Q: What does rVV10 give for Sn2As2Te5 [P-3m1, no. 164] ((0001) plane strained biaxially by +1%)?
A: The lowest q = 0 optical phonon frequency ν_opt (minus sign if imaginary) is -48.33 cm-1.